Simulation summary

Al diffusion along the Σ3 (110) twist grain boundary in bcc Mo by RPBE (remark: the same calculation in r2SCAN missed its lab check) → Al_Mo–V_Mo pair migration barrier along [1$\bar{1}$2] 1.23 eV, Al_Mo–V_Mo pair migration barrier along [1$\bar{1}$$\bar{1}$] 1.03 eV